First-principles data

Task: estimate the r²SCAN result for rhombohedral Mg$_2$Ti$_3$N$_2$(0001) [#166].
Answer: r2SCAN molecular adsorption energy of H$_2$O -0.40 eV